DFT results

At the r2SCAN+SOC level, the Hf4CuP (101) surface in P4/mcc (8.1 Å slab) shows a mean density of states in a window of roughly ±0.2 eV centred on EF of 0.805 states/eV per atom. At the GGA-PBEsol level, the CaPt4Ge2 (001) surface in P42/mnm (9.8 Å slab) (remark: doubtful) shows a mean density of states in a window of roughly ±0.2 eV centred on EF of 0.411 states/eV per atom. At the r2SCAN+SOC level, the (110) surface of YAlC in Cmcm (6.5 Å film) shows a mean density of states in a window of roughly ±0.2 eV centred on EF of 0.293 states/eV per atom. According to GGA-PBEsol, Co2Pt in C2/m has a mean density of states in a window of roughly ±0.2 eV centred on EF of 1.135 states/eV per atom, an electron spin polarization in an energy window around EF of -62.76 % and a highest spin moment of any atom of 1.771 μB. At the BLYP level, the (001) surface of WPt12 in Im-3 (11.1 Å film) shows a mean density of states in a window of roughly ±0.2 eV centred on EF of 1.227 states/eV per atom. At the vdW-DF-cx level, the NbMoSi (001) surface in Pnma (16.1 Å slab) shows a mean density of states in a window of roughly ±0.2 eV centred on EF of 0.814 states/eV per atom. At the r2SCAN+rVV10 level, LaCoGe3 in I4mm shows a mean density of states in a window of roughly ±0.2 eV centred on EF of 0.351 states/eV per atom. At the HSE level, the BaInP (100) surface in Pnma (15.2 Å slab) shows a mean density of states in a window of roughly ±0.2 eV centred on EF of 0.310 states/eV per atom. At the r2SCAN+D3(BJ)-ATM+SOC level, the W5RuIr4 (101) surface in P4/mmm (10.9 Å slab) shows a mean density of states in a window of roughly ±0.2 eV centred on EF of 0.761 states/eV per atom. At the DFT-LDA level, Ti3Ni2Si4 in C2/m shows a mean density of states in a window of roughly ±0.2 eV centred on EF of 0.506 states/eV per atom. At the r²SCAN level, the Ti4Ag3 (110) surface in I4/mmm (4.1 Å slab) shows a mean density of states in a window of roughly ±0.2 eV centred on EF of 1.301 states/eV per atom. According to HSE03, the Nb2Co7 (001) surface in C2/m (17.5 Å slab) (remark: doubtful: the cells may be in different spin or electronic states, so their differences needn't come from the stated change) has a mean density of states in a window of roughly ±0.2 eV centred on EF of 0.430 states/eV per atom and an electron spin polarization in an energy window around EF of 9.02 %. According to BLYP, the (110) surface of Mg4Rh5Ge in P4/mmm (8.6 Å film) has a mean density of states in a window of roughly ±0.2 eV centred on EF of 0.711 states/eV per atom. At the vdW-DF-C09 level, Fe8Ir in I4/mmm shows a mean density of states in a window of roughly ±0.2 eV centred on EF of 0.853 states/eV per atom, an electron spin polarization in an energy window around EF of 26.10 % and a highest spin moment of any atom of 2.479 μB. At the r²SCAN level, the Sc2Zn (100) surface in Pnma (9.2 Å slab) shows a mean density of states in a window of roughly ±0.2 eV centred on EF of 0.804 states/eV per atom. At the HSE level, the HfPdAu2 (001) surface in Pmmn (5.0 Å slab) shows a mean density of states in a window of roughly ±0.2 eV centred on EF of 0.401 states/eV per atom. At the SOGGA level, the PuPt2Si2 (100) surface in P4/nmm (4.2 Å slab) (remark: not the ground state) shows a mean density of states in a window of roughly ±0.2 eV centred on EF of 2.425 states/eV per atom, an electron spin polarization in an energy window around EF of 70.73 % and a highest spin moment of any atom of 5.243 μB. According to r2SCAN+SOC, the (10-11) surface of Pd2AuBi4 in R-3m (11.8 Å film) (remark: doubtful) has a mean density of states in a window of roughly ±0.2 eV centred on EF of 0.327 states/eV per atom. According to r2SCAN+rVV10, TiCoAl2 in R-3m has a mean density of states in a window of roughly ±0.2 eV centred on EF of 0.735 states/eV per atom, a Fermi-surface average of vF of 2.832 10⁵ m/s, an electron spin polarization in an energy window around EF of -26.80 % and a highest spin moment of any atom of 1.604 μB. According to TM, the Ca3Mg4 (0001) surface in P63/m (8.2 Å slab) has a mean density of states in a window of roughly ±0.2 eV centred on EF of 0.896 states/eV per atom. According to GGA-PBEsol, the (100) surface of BaRu2BP in I4mm (6.0 Å film) has a mean density of states in a window of roughly ±0.2 eV centred on EF of 0.622 states/eV per atom. According to HSE, the Sc3RhGaAl2Sn2 (010) surface in Amm2 (6.0 Å slab) (remark: doubtful) has a mean density of states in a window of roughly ±0.2 eV centred on EF of 0.472 states/eV per atom. According to HISS, the (101) surface of NbMo4 in I4/m (8.6 Å film) has a mean density of states in a window of roughly ±0.2 eV centred on EF of 0.537 states/eV per atom. According to r2SCAN+rVV10, Rh8In in I4/mmm has a mean density of states in a window of roughly ±0.2 eV centred on EF of 1.555 states/eV per atom.